Compound  Case  Method  Remark  Quadrupole coupling C_Q of ¹⁷O [MHz]  Field-gradient asymmetry η
InGaZnO<sub>4</sub> with an amorphous structure  O atom (bonded to 1 In and 2 Ga; 3.10 Å from the defect) at an O vacancy (charge +2; the missing O was bonded to 2 In and 1 Ga; nearest metals Ga at 2.4 Å, In at 2.5 Å, In at 2.5 Å, Ga at 3.0 Å and Zn at 3.1 Å)  r²SCAN  such values missed their lab check; a learned potential made the glass  4.54  0.76